Calculated properties

CHGNet 0.3.0 (machine-learned potential) run on Ga₄S₃Te, atomically thin sheet finished: mixing energy relative to isostructural GaS and GaTe sheets = 16.26 meV/atom
vdW-DF-cx run on Ga₂STe, atomically thin sheet (remark: doubtful: it includes the strain energy of another functional's geometry) finished: mixing energy relative to isostructural GaS and GaTe sheets = 31.86 meV/atom